Computed values

CsCr2NS2 in Pmm2 was studied in r2SCAN+rVV10, where its magnetic moment per atom equals 0.00 μB per atom.